DFT results

Task: estimate the PBEsol on r2SCAN geometries result for Os on C's site in Ta2AlC (space group P63/mmc) (remark: not checked against measurements; the whole cell distorts, so it may depend on the cell's size).
Answer: Os impurity formation energy, referenced to bulk Os and diamond 6.03 eV

Task: estimate the r2SCAN meta-GGA result for Hf incorporated on the Si sublattice in Ni3Si (trinickel silicide) (space group Pm-3m) (remark: not checked against measurements).
Answer: Hf impurity formation energy, referenced to bulk Hf and bulk Si 0.53 eV

Task: estimate the PBEsol on rescaled r2SCAN geometries result for Br bound to the Al vacancy in Ni3Al (trinickel aluminide) (space group Pm-3m) (Br next to 12 Ni, including the vacancy's formation, Br taken from Br2 gas, removed Al referred to the pure element) (remark: not checked against measurements; run without spin, though r2SCAN would give the crystal moments).
Answer: E_sol (no ZPE) 3.73 eV and zero-point-corrected dissolution energy (zero-point term from r²SCAN) 3.74 eV

Task: estimate the RPBE on r2SCAN geometries result for Zn on N's site in Nb2N (space group P-31m) (the lowest of the inequivalent sites) (remark: not checked against measurements).
Answer: solution energy of Zn relative to bulk Zn and N2 5.76 eV

Task: estimate the PBEsol on r2SCAN geometries result for Mo interstitial in hydrogenated amorphous silicon nitride (a-SiN:H, 20 at.% H) (charge 0, mean over cells' lowest sites) (remark: not checked against measurements; the glass is a bond-switching model; the glass settled further in some cells; this method may prefer other sites).
Answer: dissolution energy relative to bulk Mo 2.45 eV

Q: What does r2SCAN meta-GGA give for an added Co atom in borophosphosilicate glass, 3 B + 2 P per 14 Si (charge -1, Fermi level at mid-gap, mean over cells' lowest sites) (remark: not checked against measurements; the glass is a bond-switching model)?
A: The dissolution energy relative to bulk Co is 3.02 eV and the solution energy referenced to the isolated Co atom is -1.61 eV.

Task: estimate the RPBE on r2SCAN geometries result for Zn incorporated on the C sublattice in AlTi2C (space group P63/mmc) (remark: not checked against measurements).
Answer: Zn impurity formation energy, referenced to bulk Zn and diamond 5.49 eV

Task: estimate the PBEsol on r2SCAN geometries result for Rh on Si's site in MoSi2 (space group I4/mmm) (remark: not checked against measurements; may not be converged with the cell's size).
Answer: Rh impurity formation energy, referenced to bulk Rh and bulk Si 2.69 eV

Task: estimate the r2SCAN meta-GGA result for Sc on Al's site in CuAl2 (space group I4/mcm) (remark: not checked against measurements).
Answer: Sc impurity formation energy, referenced to bulk Sc and bulk Al -0.84 eV

Task: estimate the r2SCAN meta-GGA result for interstitial Ni in amorphous MgAl2O4 (charge +1, Fermi level at mid-gap, mean over cells' lowest sites) (remark: not checked against measurements; a learned potential made the glass).
Answer: dissolution energy relative to bulk Ni 1.60 eV and solution energy referenced to the isolated Ni atom -2.99 eV

Q: What does PBEsol on r2SCAN geometries give for Y incorporated on the Si sublattice in CoSi2 (cobalt disilicide) (space group Fm-3m) (remark: not checked against measurements)?
A: The Y impurity formation energy, referenced to bulk Y and bulk Si is 2.13 eV.

Q: What does r2SCAN+rVV10 give for one H2 molecule in amorphous HfAl2O5 network (at one cell's lowest site, centred 2.39 Å from the nearest atom of the undisturbed glass, closest contact H to O 2.16 Å) (remark: not checked against measurements; a learned potential made the glass; for the intact gas, which may also react with the glass)?
A: The dissolution energy (referenced to the free gas, negative if favorable) is 0.13 eV and the ZPE correction to E_sol is 0.14 eV.